A 2D form of Mo1 Se3 Ta1 Te1 was studied in HISS, where its calculated max. energy gap near EF equals 0.997 eV and its calculated energy of the lowest unoccupied state relative to the highest occupied state equals 0.637 eV.
A neutral N interstitial in Hf3N2O3 [Cmc21] (32-atom cell) was studied in hybrid DFT (HSE06), where its calculated max. energy gap near EF equals 2.166 eV, its calculated energy of the lowest unoccupied state relative to the highest occupied state equals 2.166 eV, its net μ_spin per cell equals 1 μB and its maximum local spin moment equals 0.226 μB.
Ge1 Rh1 Te1 [Pbca] was studied in hybrid DFT (HSE06), where its calculated max. energy gap near EF equals 0.725 eV and its calculated energy of the lowest unoccupied state relative to the highest occupied state equals 0.725 eV.
Within r2SCANh, a neutral O vacancy (next to 4 Sc) in CaMgSc4O8 [R3m] (28-atom cell) is found to have a calculated max. energy gap near EF of 3.029 eV and a calculated energy of the lowest unoccupied state relative to the highest occupied state of 2.246 eV.